DFT results

With r2SCAN+rVV10//rev-vdW-DF2, we obtain for Al(CH3)F2/Mo(111) (remark: the same calculation in rev-vdW-DF2 missed its lab check) an adsorption energy (negative if bound) of -3.60 eV and a formation energy (against Al(s), CH4(g), HF(g) and H2(g)) of -5.63 eV.

With HSE06-D3//r2SCAN+rVV10, we obtain for BiCl3 adsorbed on the hydroxylated (0001) surface of α-Al2O3, with 15.3 bridging OH groups per nm² (coverage 0.73 per nm², intact) (remark: not checked against measurements) an adsorption energy (negative if bound) of -2.23 eV.

With r2SCAN+rVV10, we obtain for ZrCl4 on Si(110) whose top Si atoms each carry one H (coverage 0.80 per nm², intact) (remark: not checked against measurements) an adsorption energy (negative if bound) of -0.38 eV.

With rev-vdW-DF2//r2SCAN+rVV10, we obtain for MoF6 adsorbed on amorphous SiO2 with 2.1 OSiMe3 and 2.1 OH per nm² (coverage 0.69 per nm², intact) (remark: not checked against measurements; distant slab atoms move, so it may depend on the cell's size; one small patch, and a learned potential made the glass; the surface is metastable, as it has a lower form; at best metastable, as a reacted form is lower in r2SCAN+rVV10) an adsorption energy (negative if bound) of -0.21 eV.

Calculations on Sn(NMe2)4 adsorbed on bare Pt(111) (coverage 0.94 per nm², intact) with vdW-DF2 (remark: the same calculation in r2SCAN+rVV10 missed its lab check; partly dissociated, with a bond stretched by over 18%) yield an adsorption energy (negative if bound) of -2.93 eV.

Calculations on EtOH adsorbed on GaN(0001), with OH on three in four of the top Ga atoms and H2O on the rest (coverage 0.95 per nm², intact) with r2SCAN+rVV10 (remark: not checked against measurements; the slab has an unscreened polarization field; the surface is metastable, as it has a lower form) yield an adsorption energy (negative if bound) of -0.79 eV.

Calculations on RuCpEt(CO)2 adsorbed on bare Cu(111) (coverage 1.14 per nm², intact) with r2SCAN+rVV10 (remark: this method missed its lab check) yield an adsorption energy (negative if bound) of -0.86 eV.

With ωB97M-V//r2SCAN+rVV10, we obtain for oxygen adatom on chlorine-terminated germanium (100)-(2×1) with one chlorine atom on each dimer atom (coverage 0.78 per nm²) (remark: not checked against measurements; a bond of the surface opens) an adsorption energy (negative if bound) of -5.47 eV and an adsorption energy (against half a free O2 molecule) of -2.80 eV.

Calculations on H2S adsorbed at the bare (110) facet of RuO2 (coverage 0.85 per nm², intact) with r2SCAN+rVV10 (remark: this method missed its lab check; the slab's magnetism is unchecked; the slab's magnetism is probably much exaggerated; at best metastable, as a reacted form is lower in r2SCAN+rVV10) yield an adsorption energy (negative if bound) of -1.39 eV.

With rev-vdW-DF2, we obtain for CO on the TiN(111) surface passivated by a complete layer of NH where the next N layer would be (coverage 1.08 per nm², intact) (remark: not checked against measurements; an idealized termination; a bond of the surface opens) an adsorption energy (negative if bound) of -0.68 eV.

Calculations on Al(CH3)3 adsorbed on Al-terminated RuAl(100) precovered with 2.5 acac per nm² (1.61 nm² cell, acac: acetylacetonate) with r2SCAN+rVV10//rev-vdW-DF2 (remark: the same calculation in rev-vdW-DF2 missed its lab check on clean surfaces) yield an adsorption energy (negative if bound) of -1.72 eV.

Calculations on cyclic CH2CH2CH2CHCH adsorbed on the Ni(111) surface with r2SCAN+rVV10//rev-vdW-DF2 (remark: the same calculation in rev-vdW-DF2 missed its lab check) yield an adsorption energy (negative if bound) of -1.35 eV and a formation energy (against CH4(g) and H2(g)) of 4.08 eV.

With ωB97M-V//r2SCAN+rVV10, we obtain for N2H4 adsorbed on 4H-SiC(0001), with one OH on each top Si atom (coverage 1.02 per nm², intact) (remark: not checked against measurements; an idealized termination) an adsorption energy (negative if bound) of -0.51 eV.

With optB88-vdW//rev-vdW-DF2, we obtain for H2 adsorbed on Ru(0001) precovered with 7.9 O per nm² (1.02 nm² cell) (remark: the same calculation in rev-vdW-DF2 missed its lab check on clean surfaces) an adsorption energy (negative if bound) of -0.26 eV.

With RPBE//rev-vdW-DF2, we obtain for CH3NCNCH3(ads) on CoSi2(111) with Si termination and a precoverage of 16.1 Si/nm² (1.12 nm² cell) (remark: the same calculation in rev-vdW-DF2 missed its lab check on clean surfaces) an adsorption energy (negative if bound) of -0.62 eV and a change in adsorption energy from the clean surface (positive if weaker) of 0.67 eV.

With rev-vdW-DF2//r2SCAN+rVV10, we obtain for W(CO)6(ads) on Si0.5Ge0.5(100)-(2×1)-Cl, with two Cl per dimer, one on each atom (coverage 0.82 per nm², intact) (remark: not checked against measurements; one random arrangement of the alloy) an adsorption energy (negative if bound) of -0.32 eV.